[rigid-ion Morse (force field)] ZrO2 [Pca21], -2% biaxial strain in the (001) plane: energy relative to the unstrained cell = 18.44 meV/atom, mean in-plane stress, positive in tension = -13.26 GPa
[MACE-MPA-0 (machine-learned potential)] BiRuO3 [R3c], +3% biaxial strain in the (0001) plane, other dimensions held: energy relative to the unstrained cell = 23.22 meV/atom, mean in-plane stress, positive in tension = 8.995 GPa
[MACE-MPA-0 (machine-learned potential)] CuVOTe [P4/nmm, #129], (001) biaxial strain, ε_∥ = +1%, ε_⊥ = 0: energy relative to the unstrained cell = 1.453 meV/atom, mean in-plane stress, positive in tension = 1.344 GPa
[SevenNet-l3i5 (machine-learned potential)] PbZnSe2 [R-3m], -1.2% biaxial strain in the (0001) plane: energy relative to the unstrained cell = 1.882 meV/atom, mean in-plane stress, positive in tension = -1.049 GPa
[PBEsol] CsRbSnI6 [F-43m, #216], uniaxially strained by +2.25% along [111]: energy relative to the unstrained cell = 1.140 meV/atom, uniaxial stress, positive in tension = 0.383 GPa
[PET-OMat-S (machine-learned potential)] PdCo3 [R-3m, #166], biaxial ε_∥ = -0.75%, (0001) plane: energy relative to the unstrained cell = 1.818 meV/atom, mean in-plane stress, positive in tension = -3.247 GPa
[PET-OMat-S (machine-learned potential)] InGa4AlSb6 [Cm, #8], biaxial ε_∥ = -1.5%, (001) plane: energy relative to the unstrained cell = 3.515 meV/atom, mean in-plane stress, positive in tension = -1.247 GPa
[rSCAN] tungsten(IV) selenide, sheet, in-plane ε_xx = ε_yy = +2%: energy relative to the unstrained cell = 11.40 meV/atom, mean in-plane stress, positive in tension = 2.893 N/m